According to HSE06 hybrid DFT, a B atom occupying a N lattice site (site 1 of 6) in hafnium titanium aluminum nitride (HfTi<sub>7</sub>Al<sub>2</sub>N<sub>6</sub>) (P3m1) (B doping level: 16.7%) has a calculated energy gap between occupied and unoccupied states of 0.000 eV.
At the DFT-LDA level, a Zr atom occupying a Ta lattice site in gold tantalum selenide (Au<sub>3</sub>TaSe<sub>4</sub>) (P-43m) (substitution level 1/4) shows a calculated energy gap between occupied and unoccupied states of 0.000 eV.
At the GW (G0W0 from r2SCAN) level, Cl substituting for F (site 4 of 6) in MgBi2F12 (P-1) (1 in 24) shows a calculated energy gap between occupied and unoccupied states of 5.090 eV.
At the N12 level, a Fe atom occupying a Ga lattice site in NaCl-type gallium nitride (substitution level 1/27) shows a calculated energy gap between occupied and unoccupied states of 0.000 eV.